formula; space group; system; method; remark; result
niobium tin carbide MAX phase; No. 194; Fuchs–Sondheimer p = 0, no grain-boundary scattering, averaged over orientations; PBEsol + a Boltzmann size-effect model; "not checked against measurements; its bulk resistivity comes from a calculation that missed its lab check"; "resistivity of a 5 nm wide square wire at 295 K 40.4 μΩ cm; resistivity of a 10 nm wide square wire at 295 K 28.1 μΩ cm; resistivity of a 20 nm wide square wire at 295 K 21.9 μΩ cm; resistivity of a 50 nm wide square wire at 295 K 18.4 μΩ cm"
Ru(acac)3 adsorbed on Mo(110), with half a layer of O in threefold hollows (2×1); -; undissociated, 0.55 molecules/nm²; r2SCAN+rVV10; partly dissociated, with a bond stretched by over 18%; "shortest O(adsorbate)-Mo(surface) bond length 2.21 Å; shortest Ru(adsorbate)-O(surface) bond length 2.08 Å; largest Δd(Ru-O) on adsorption 1.451 Å; largest Δd(C-O) on adsorption 0.048 Å; maximum change in C–C bond length upon adsorption -0.022 Å"